Simulation summary

According to PBE+D3, wurtzite ZnO (space group P63mc) has an energy of the magnesium compound's zinc blende above its rock salt in PBE+D3 of 327 meV per formula unit and an energy of the host's rock salt above its zinc blende in PBE+D3 of 199 meV per formula unit.